Calculated properties

We ran BEEF-vdW on neutral Al_Ta in Ta2Zn3Al3 [Pmmm, orthorhombic] (32-atom cell, from the pure elements) (remark: doubtful: it includes the strain energy of another functional's geometry) and found that its energy of formation is 1.27 eV.
We ran HISS on Nb6Cu7 [R-3m, rhombohedral] and found that its average DOS within approximately ±0.4 eV of the Fermi level is 0.784 states/eV per atom.